Calculated properties

## monoclinic HfO2 (P21/c), As on O's site, on the O site with 3 Hf neighbours at a mean 2.08 Å, net spin 0 μB at charge +7 and 1 μB at charge +6
HISS results
remark: it has rearranged away from the named sites; one charge is never the lowest (negative U); an unsure charge correction; such values missed their lab check
vertical luminescence energy for conduction-band electron capture, initial defect charge +7: 1.31 eV
vertical photoionization energy for electron emission from charge state +6: 6.31 eV